DFT results

## CuO6Ta2 [Imm2, orthorhombic]
DFT (PBEsol) results
largest spin moment on one atom: 0.577 μB